| crystal | space group | case | theory | remark | result |
|---|---|---|---|---|---|
| aqueous equilibrium [Au(C2H7NO)(H2O)3]³⁺ ⇌ [Au(C2H6NO)(H2O)2]²⁺ + H2O + H⁺ | - | ligand, in any protonation state: ethanolamine | ωB97M-V/SMD//B3LYP-D4 with 12 explicit outer waters | this method missed its lab check; the method's mean absolute error on like measurements is 1.6 log units | ionisation constant pKa at 25 °C -5.4; ΔG° of reaction at 25 °C -30.6 kJ mol⁻¹ |
| clean Ir(111) | - | ordered monolayer of the phosphonic acid C6H6F9O3P (R-PO(OH)2 → RPO3H* + ½ H2, R = 1H,1H,2H,2H-perfluorohexyl), coverage 2.24 molecules nm⁻², 1 per surface cell | optB88-vdW on rev-vdW-DF2 geometries | not checked against measurements; a thicker slab probably binds a little more strongly | average reaction energy per adsorbate (uncoated surface and gas as reference, negative = favourable) -1.71 eV |
| zinc-blende GaP | - | pair made of silicon substituting for gallium and oxygen substituting for phosphorus, charge +1, spin 1/2, about Cs symmetry, nucleus: Ga with 4 P at 2.36 to 2.38 Å, 3.8 Å from the atom with the most spin, mean of 2 alike | DD-PBE0 on HSE06 geometries | this charge is never the stable one | Voronoi spin population of the atom 0.013 electrons |
| (100)-oriented LiF surface | - | ligand transfer F* + SiBr(CH3)3 → Br* + SiF(CH3)3, which hands Br to a top Li atom (originally bonded to 5 F), in-plane supercell area: 1.18 nm2 | HSE06-D3(BJ)//r2SCAN+rVV10 | not checked against measurements; the product has a lower form | net reaction energy including product desorption, relative to the separated reactants 1.29 eV; reaction energy of the product desorption step 1.32 eV |
| HF-modified AlN(0001) (2.0 HF adsorbed per nm², top Al initially 75% OH-capped and 25% H2O-capped) | - | in-plane supercell area: 1.00 nm2 | RPBE//r2SCAN+rVV10 | a rebuilt layer, which a real surface needn't reach; the polar slab has an unscreened field; the starting surface has a lower form | ΔV_vac relative to the unmodified surface, referenced to the bulk-like potential in the slab interior 0.86 eV |
| SiHCl2 on Ni/Si-terminated NiSi(111) with 6.9 preadsorbed Cl atoms/nm² | - | periodic surface cell of 1.16 square nanometres | optB88-vdW//rev-vdW-DF2 | the same calculation in rev-vdW-DF2 missed its lab check on clean surfaces | E_f [HCl(g)/SiH4(g)/H2(g) reference] -1.82 eV; change in adsorption energy relative to the clean surface (positive = weaker binding) 0.93 eV |
| 2H-MoS2 (P63/mmc) with Zr on 2% of the Mo sites (3.7×10²⁰ cm⁻³) | - | bulk layered crystal, periodic array of neutral dopants, at the undoped r2SCAN+rVV10 lattice, no spin-orbit coupling | r2SCAN on r2SCAN+rVV10 geometries | not checked against measurements; its carriers just fill a band of the ordered array, and might be free in a random alloy | energy separation of filled and empty bands in the doped crystal at the calculated k-points 0.167 eV |
| gas-phase reaction MoCl3F3 + HCl → MoCl4F2 + HF | - | - | PW6B95-D3(BJ)//ωB97X-D3(BJ) | the same calculation in ωB97M-V missed its lab check on activation energies | enthalpy barrier at 298 K with respect to the free reactants on the singlet potential energy surface 71.9 kJ mol⁻¹ |
| PtAl2 | Fm-3m | fluorite-type structure, in compression along [111], other stresses relaxed | RPBE | past the first instability in r2SCAN | compressive true stress σ_true at 8% compressive strain 10.2 GPa; compressive true stress σ_true at 10% compressive strain 12.9 GPa; compressive true stress σ_true at 12% compressive strain 15.5 GPa; compressive true stress σ_true at 14% compressive strain 17.8 GPa; compressive true stress σ_true at 16% compressive strain 19.9 GPa; compressive true stress σ_true at 18% compressive strain 21.6 GPa |
| indium gallium oxide (amorphous, 1 In per 1 Ga) | - | Ga atom (bonded to 4 O; 3.78 Å from the defect) at interstitial H (charge -1; as H on metal; nearest metals Ga at 1.5 Å, In at 2.3 Å, Ga at 3.2 Å, In at 3.3 Å and Ga at 3.3 Å) | r²SCAN | not checked against measurements; a learned potential made the glass; usually not the lowest form at this charge; without the cell's charged background, about 0.2 eV higher per unit of positive charge; with the core hole its sign may differ | initial-state ΔBE(Ga 1s) vs. the Ga mean in the defect-free film 0.16 eV; initial-state ΔBE(Ga 1s) vs. the same atom without the defect -0.01 eV |
| wurtzite GaN | - | pair made of a gallium vacancy defect and tin substituting for gallium, charge +1, spin 3/2, about Cs symmetry, nucleus: N with 3 Ga at 1.93 to 1.94 Å, with the most spin, mean of 2 alike | HSE06 | the ground state is unsure | smallest-magnitude principal value of the ¹⁴N hyperfine tensor -1.01 MHz; ¹⁴N principal hyperfine coupling constant (middle by magnitude) -1.07 MHz; ¹⁴N HFC tensor principal value of greatest magnitude 37.9 MHz; core-polarization contribution to the ¹⁴N isotropic hyperfine coupling constant -13.3 MHz |
| hydrogen-terminated Ge(111) surface | - | neutral Al atom on Ge's site, 1.25 nm² simulation cell | RPBE//r2SCAN+rVV10 | r2SCAN+rVV10 missed its lab check | surface segregation energy relative to the eighth atomic layer (negative when favoured) 0.12 eV; energy of segregation from the 8th to the 2nd atomic layer (negative when favoured) 0.07 eV; ΔE_seg from layer 8 to layer 3 (negative values favour segregation) 0.01 eV; 8th-to-4th-layer segregation energy (negative if favourable) 0.02 eV; segregation energy from the eighth atomic layer to the top atomic layer, with that site's H gone to the gas as ½ H2 (negative if favourable) 0.51 eV |
| the reaction ScCp2Cl* → ScCpCl* + (Cp)* on Al/Sc-terminated Al3Sc(111) precovered with 10.3 H per nm² | - | 2.03 nm² cell | harmonic transition-state theory on RPBE//rev-vdW-DF2 | DFT didn't follow the whole path; may be too fast, as any rise to the separated fragments isn't counted; the reactant is unbound in this method, so this means little | log₁₀ of the forward rate constant kf (s⁻¹) at 200 °C -2.0; log₁₀ of the forward rate constant kf (s⁻¹) at 300 °C 0.6; log₁₀ of the forward rate constant kf (s⁻¹) at 400 °C 2.4 |
| SiBr2I* → SiBrI* + Br* on the Sc/Si-terminated ScSi(010) surface (lattice constants c < a < b) | - | - | optB88-vdW//rev-vdW-DF2 | not checked against measurements | ΔE of reaction with adsorbates at infinite separation -1.00 eV |
| initially bare NiAl(110), then modified (added Cl: 4.3 per nm²) | - | recoil ejection of Cl from the surface, kick along the outward normal to the Cl atom, which has 1 Cl-Ni and 1 Cl-Al bonds to the surface and is outermost, 0.92 nm² cell at 0 K, one trajectory after a recoil of 4.006 eV | r2SCAN molecular dynamics | - | maximum force opposing ejection of the Cl atom 1.77 eV/Å; outward normal displacement of Cl at peak force 0.67 Å; polar angle of the outgoing velocity as the Cl comes free 12 degrees; lateral KE of the ejected Cl as it comes clear 0.04 eV; kinetic energy Ek of the slab as the chlorine atom comes free of the surface 0.22 eV; largest substrate-atom displacement u_max at the instant the emitted Cl gets clear 0.28 Å |
| non-crystalline In–Ga–Zn oxide with [In]:[Ga]:[Zn] = 1:4:1 | - | O atom (neighbours Ga at 1.86 Å (which has 5 O), Ga at 2.05 Å (5 O), In at 2.13 Å (5 O); 1.92 Å from the defect) at an O vacancy (charge +2; the missing O was bonded to 3 Ga; nearest metals Ga at 1.8 Å, Ga at 2.1 Å, Ga at 2.3 Å, In at 2.8 Å and Ga at 3.3 Å) | LAK with a full core hole on r2SCAN geometries | such values missed their lab check; a learned potential made the glass; includes a lasting rearrangement of the glass | change in oxygen K-edge X-ray absorption onset energy from that of the same atom without the defect 0.51 eV; O K-edge absorption centroid shift relative to the same atom without the defect 0.24 eV |
| wurtzite OZn | - | pair made of nitrogen substituting for oxygen and indium substituting for zinc, charge +1, spin 1/2, about C1 symmetry, nucleus: In with 3 O at 2.05 to 2.07 Å and 1 N at 2.07 Å, part of the defect, 2.07 Å from the atom with the most spin | HSE06 | - | ¹¹⁵In nuclear quadrupole coupling constant -162 MHz; ηQ 0.52; Voronoi spin population of the atom -0.004 electrons; s-orbital spin population in the atom's PAW sphere -0.008 electrons; p contribution to the site's PAW-sphere spin magnetisation -0.007 electrons; d contribution to the site's PAW-sphere spin magnetisation 0.006 electrons |
| indium gallium oxide (amorphous, 1 In per 2 Ga) | - | Ga atom (bonded to 5 O; 3.33 Å from the defect) at an O vacancy (charge +2; the missing O was bonded to 2 In and 1 Ga; nearest metals In at 2.1 Å, Ga at 2.2 Å, In at 2.5 Å, In at 2.9 Å and In at 3.1 Å) | HSE06 on r2SCAN geometries | such values missed their lab check; a learned potential made the glass; includes a lasting rearrangement of the glass | gallium-71 quadrupolar coupling C_Q 23.0 MHz |
| hydroxylated monoclinic HfO2(-111), with 2.3 terminal OH and 2.3 bridging OH per nm² | - | reaction O-H* + PCl3 → O-PCl2* + HCl (first ligand exchange), computational cell spanning 1.31 nm^2 | RPBE//r2SCAN+rVV10 | r2SCAN+rVV10 missed its lab check on barriers; the barrier may be largely the molecule's release from another site; the saddle covers only part of the step | activation energy Ea measured from the adsorbed state 0.73 eV; energy of the transition state with respect to the infinitely separated reactants 1.07 eV; overall barrier for reaction and desorption, taken as the largest uphill energy difference from any earlier to any later state 1.07 eV |
| freestanding rutile-type SnO2 (P42/mnm) nanosheet with (110) faces and a thickness of 6 cation layers | - | 2×1 cell, bare faces, 2 gallium in place of tin and 1 oxygen vacancy per 43 Å² cell, dopants in the first cation layer from the surface | one-shot HSE06 on r2SCAN+rVV10 orbitals and geometries | not checked against measurements; the k-mesh can miss a band edge | ionization energy of the surface near the dopants 8.72 eV; ionisation energy of the far face 8.63 eV; dopant-side electron affinity 6.31 eV; far-side electron affinity 6.22 eV; calculated bandgap (counting any surface states) 2.41 eV |
| NbBr5 on Si-terminated NbSi2(10-12) with 7.8 Cl atoms per nm² preadsorbed | - | periodic surface cell of 1.53 square nanometres | optB88-vdW//rev-vdW-DF2 | the same calculation in rev-vdW-DF2 missed its lab check on clean surfaces; the surface itself rearranges; an adsorbed state may be short-lived; it may split as it lands; the layer has a lower arrangement that the search missed; it binds differently on the clean surface | change in adsorption energy relative to the clean surface (positive = weaker binding) 2.05 eV |
| hexagonal GeO2 | - | pair made of yttrium substituting for germanium and nitrogen substituting for oxygen, most stable geometry for each charge state | HSE06 | the supercell may bias an open shell's anisotropy; not checked against measurements | hydrostatic strain-induced shift in formation energy for charge state q = 0 at ΔV/V = -1.5% 85 meV; hydrostatic strain-induced shift in formation energy for charge state q = 0 at ΔV/V = +1.5% -88 meV; formation enthalpy change of the defect in charge state 0 with -2% equibiaxial strain in the (001) plane 191 meV; formation enthalpy change of the defect in charge state 0 with +2% equibiaxial strain in the (001) plane -209 meV; strain-induced shift in formation energy for the lowest-energy defect orientation, uniaxial stress along [100], -1% strain, q = 0 -32 meV; strain-induced shift in formation energy for the lowest-energy defect orientation, uniaxial stress along [100], +1% strain, q = 0 -78 meV |
| amorphous Si3N4 with 4.3 NH2 and 4.3 NH per nm² | - | etch step (*N)2(*NH)Si(NH2) + HF(g) + H2O(g) → (*N)2(*NH)SiF + H2O(g) + NH3(g) (HF replacing NH2, with H2O as the proton's relay), at the Si that starts bonded to N at 1.71, N at 1.71, N at 1.81 and N at 1.85 Å, whose 1.71 Å bond breaks, 1.16 nm² cell | r2SCAN+rVV10 | one patch of a glass that a learned potential made; one site of one small amorphous model; the surface is metastable, as it has a lower form | HOMO level of the slab before the etch step (E_vac = 0) -4.52 eV; E_LUMO − E_vac of the slab before reaction -0.78 eV |
| a (111) superlattice of rock-salt MgO and BeO | - | 1 and 1 cation planes in turn, stress-free, space group R3, pseudocubic axes a ≤ b ≤ c | r2SCAN+rVV10 | not checked against measurements; the rock-salt cell is probably only metastable; the structure is a saddle, not a minimum | lattice parameter a 3.984 Å; b lattice parameter 3.984 Å; unit cell parameter c 3.984 Å; V/Z 15.80 Å^3; largest deviation of α, β or γ from 90° 0.7 degrees |